At the optB88-vdW on rev-vdW-DF2 geometries level, an ordered monolayer of the phosphonic acid C4H11O3P (R-PO(OH)2 → RPO3* + H2, R = butyl) on bare (111)-oriented platinum surface (Γ = 5 molecules nm⁻², 1/cell) (remark: not checked against measurements) shows an energy of reaction per attached molecule starting from the unfunctionalised substrate and the gas (negative if downhill) of -0.26 eV.

According to r²SCAN+rVV10 on rev-vdW-DF2 geometries, an ordered monolayer of the carboxylic acid C7H6O2 (R-COOH → RCOO* + H*, R = phenyl, H* on a surface anion) on bare wurtzite ZnO(10-10) (Γ = 2.39 molecules nm⁻², 2/cell) (remark: not checked against measurements) has an energy of reaction per attached molecule starting from the unfunctionalised substrate and the gas (negative if downhill) of -2.86 eV.

At the r²SCAN+rVV10 on rev-vdW-DF2 geometries level, an ordered monolayer of the thiol C6H5F9S (R-SH → RS* + H*, R = 1H,1H,2H,2H-perfluorohexyl, H* on a surface anion) on bare rutile SnO2(110) (Γ = 3.11 molecules nm⁻², 2/cell) (remark: not checked against measurements; sensitive to the slab's thickness) shows an energy of reaction per attached molecule starting from the unfunctionalised substrate and the gas (negative if downhill) of -2.56 eV.

According to r²SCAN+rVV10 on rev-vdW-DF2 geometries, an ordered monolayer of the phosphonic acid C6H7O3P (R-PO(OH)2 → RPO3H* + ½ H2, R = phenyl) on bare Cu(110) (3.72 molecules per nm², 1 per cell) (remark: not checked against measurements; a thicker slab binds a little more weakly) has an energy of reaction per attached molecule starting from the unfunctionalised substrate and the gas (negative if downhill) of -2.70 eV.

According to rev-vdW-DF2, an ordered monolayer of the thiol C4H10S (R-SH → RS* + H*, R = butyl, H* on a surface anion) on unfunctionalized GaN(10-10) (Γ = 4.06 molecules nm⁻², 2/cell) (remark: not checked against measurements) has an energy of reaction per attached molecule starting from the unfunctionalised substrate and the gas (negative if downhill) of -2.96 eV and a reaction energy per unit area relative to the uncoated surface and gas-phase molecules (negative = favorable) of -12.0 eV/nm².

According to r²SCAN+rVV10 on rev-vdW-DF2 geometries, an ordered monolayer of the thiol C4H10S (R-SH → RS* + H*, R = butyl, H* on a surface anion) on bare AlN(10-10) (3.24 molecules per nm², 1 per cell) (remark: not checked against measurements) has an energy of reaction per attached molecule starting from the unfunctionalised substrate and the gas (negative if downhill) of -3.49 eV.

According to BEEF-vdW on rev-vdW-DF2 geometries, an ordered monolayer of the carboxylic acid C12H22O2 (R-COOH → RCOO* + ½ H2, R = undec-10-enyl) on bare (111)-oriented rhodium surface (Γ = 4.02 molecules nm⁻², 1/cell) (remark: not checked against measurements) has an energy of reaction per attached molecule starting from the unfunctionalised substrate and the gas (negative if downhill) of -1.26 eV and a substrate workfunction (WF) before SAM deposition of 5.36 eV.

According to BEEF-vdW on rev-vdW-DF2 geometries, an ordered monolayer of the phosphonic acid C12H24F3O3P (R-PO(OH)2 → RPO3H* + ½ H2, R = 12,12,12-trifluorododecyl) on unfunctionalized NiAl(110) (Γ = 2.89 molecules nm⁻², 1/cell) (remark: not checked against measurements) has an energy of reaction per attached molecule starting from the unfunctionalised substrate and the gas (negative if downhill) of -2.91 eV and a substrate workfunction (WF) before SAM deposition of 4.91 eV.

According to r²SCAN+rVV10 on rev-vdW-DF2 geometries, an ordered monolayer of the phosphonic acid C11H25O4P (R-PO(OH)2 → RPO3H* + ½ H2, R = 11-hydroxyundecyl) on bare (110)-oriented tantalum surface (Γ = 5.21 molecules nm⁻², 2/cell) (remark: not checked against measurements) has an energy of reaction per attached molecule starting from the unfunctionalised substrate and the gas (negative if downhill) of -4.09 eV and a substrate workfunction (WF) before SAM deposition of 5.00 eV.